{"formula": "orthorhombic Fe₂Au₃Ni₃", "sg": "Pmmm, no. 47", "xc": "PET-OMat-S (machine-learned potential)", "lowest optical phonon at the zone centre (negative if imaginary) [cm⁻¹]": 64.00}